Simulation summary

When K3InAs2 (Ibam) is calculated with r2SCAN+rVV10, the electron mass (along a) is 0.16 m_e, the electron mass (along c) is 0.17 m_e and the electron mass (along b) is 0.18 m_e.
We ran r2SCAN+U on CdNpMoO6 (P42nm) and found that its magnetisation is 0.30 T.
When the 189Os Mössbauer spectrum of SrMgOsO6 (P312) is calculated with r2SCAN meta-GGA, the isomer shift against a source of ¹⁸⁹Ir (Os) is -2.84 mm/s.
We ran r2SCAN meta-GGA on Rb2AuH3 (C2/c) and found that its electron density of states mass is 0.53 m_e, its effective density of conduction states at 300 K is 9.7e+18 per cm³, its distance to the next conduction band is 1.61 eV, its hole mass is 2.5 m_e, its hole density of states mass is 6.7 m_e and its effective density of valence states at 300 K is 4.4e+20 per cm³.